Task: estimate the r²SCAN result for Na2AgLuCl6 in P21/c.
Answer: E_f -2.0 eV/atom

Task: estimate the r²SCAN result for monoclinic Ac2LiO6Ta in #12.
Answer: E_f -3.4 eV/atom

Task: estimate the r2SCAN+rVV10 result for triclinic CoNiO6V2 in #1.
Answer: E_f -2.1 eV/atom

Task: estimate the r²SCAN result for Os3Ga2Ge3 in P-1.
Answer: E_f -0.1 eV/atom

Task: estimate the GGA-PBE result for tetragonal AlO6PaSr2 in #87.
Answer: E_f -3.2 eV/atom

Q: What does r²SCAN give for hexagonal FeS6Ta3 in #182?
A: The E_f is -1.2 eV/atom.

Q: What does r2SCAN+rVV10 give for tetragonal AgBr3Rb in #139?
A: The E_f is -1.0 eV/atom.

Task: estimate the HSE06 result for Ba2CdH6 in P-3m1.
Answer: E_f -0.4 eV/atom

Q: What does r2SCAN+rVV10 give for SnTe2S6 in P-3?
A: The E_f is -0.1 eV/atom.

Task: estimate the r²SCAN result for monoclinic O5Sb2 in #9.
Answer: E_f -1.2 eV/atom
Measurements on O5Sb2 (cubic) find a formation enthalpy of -234.4 kcal/mol, or -1.452 eV/atom (298 K).

Q: What does GGA-PBEsol give for orthorhombic BaZn2 in #74?
A: The E_f is -0.2 eV/atom.

Q: What does GGA-PBE give for FeP4 in C2221?
A: The E_f is -0.4 eV/atom.

Task: estimate the r2SCAN+rVV10 result for Cu2SiS3 in Cmc21.
Answer: E_f -0.6 eV/atom

Task: estimate the r2SCAN+rVV10 result for SrSbAs in P21/m.
Answer: E_f -0.9 eV/atom

Q: What does r2SCAN+D4 give for triclinic Cl3H4Si2 in #1?
A: The E_f is -0.5 eV/atom.

Task: estimate the r2SCAN+U result for CoMnO2 in Fd-3m.
Answer: E_f -1.6 eV/atom

Q: What does r²SCAN give for hexagonal MgO4TlV in #173?
A: The E_f is -2.4 eV/atom.

Task: estimate the r²SCAN result for orthorhombic AgScSn in #62 (NSP calculation).
Answer: E_f -0.5 eV/atom

Task: estimate the r²SCAN result for tetragonal F11K2Tc2 in #139.
Answer: E_f -2.6 eV/atom

Task: estimate the r²SCAN result for thortveitite-type Lu2O7Si2.
Answer: E_f -3.5 eV/atom

Q: What does r²SCAN give for rhombohedral As2BaIn2 in #166?
A: The E_f is -0.8 eV/atom.

Q: What does r2SCANh give for cubic Ca2O4Ti in #227?
A: The E_f is -3.3 eV/atom.

Task: estimate the vdW-DF3-opt2 result for Mg(OH)Cl in P21/m.
Answer: E_f -2.0 eV/atom
As measured, Mg(OH)Cl (phase not stated) has a formation enthalpy of -191.3 kcal/mol, or -2.074 eV/atom (298 K).

Task: estimate the r²SCAN result for NaTl2CuS2 in P-4m2.
Answer: E_f -0.5 eV/atom

Task: estimate the r²SCAN result for rhombohedral ClLa5OsS3 in #160.
Answer: E_f -1.8 eV/atom

Q: What does r2SCAN0 give for tetragonal BeF3Li in #88?
A: The E_f is -3.4 eV/atom.
Experimentally, BeF3Li (phase not stated) has a formation enthalpy of -1632.6 kJ/mol.

Task: estimate the GGA-PBE result for rhombohedral BCPSi in #160.
Answer: E_f -0.2 eV/atom

Task: estimate the r²SCAN result for hexagonal B6V2Zr in #191.
Answer: E_f -0.8 eV/atom

Task: estimate the r²SCAN result for Heusler Pd2SnZr.
Answer: E_f -0.8 eV/atom

Task: estimate the r2SCAN+rVV10 result for monoclinic Au2P2Rb2Se6 in #12.
Answer: E_f -0.6 eV/atom

Q: What does GGA-PBE give for half-Heusler BiLaPt in #216?
A: The E_f is -1.0 eV/atom.

Q: What does r²SCAN give for orthorhombic GdHO2 in #29?
A: The E_f is -2.8 eV/atom.